gaseous NbCl5(NMe3), name: pentachloro(trimethylamine)niobium by binary-encounter-Bethe (BEB) theory on G0W0 levels//ωB97X-D3(BJ) (remark: not checked against measurements) => maximum total EI cross section 33.5 Å², position of the maximum in the electron ionisation cross-section 70 eV
gaseous GaF3(PMe3), name: trifluoro(trimethylphosphine)gallium by binary-encounter-Bethe (BEB) theory on Hartree-Fock orbitals with an ωB97M-V threshold (remark: this method missed its lab check) => maximum total EI cross section 15.7 Å²